Simulation summary

HSE06-D3(BJ)//r2SCAN+rVV10 run on Si(100) 2×1 with both atoms of every dimer bearing one Br, etch step Br2(g) → Br (near the surface, with no covalent bond to it) + Br (on its neighbour Si), with none of the surface's bonds parted, where Br isn't free, but shares its unpaired electron with Br, 2.9 Å away (the first reaction of Br2 near the Si-Si back bond of (*Si)2(*SiBr)SiBr), 1.18 nm² cell (remark: not checked against measurements; a structure isn't fully relaxed) finished: reaction energy relative to the separated reactants = 1.36 eV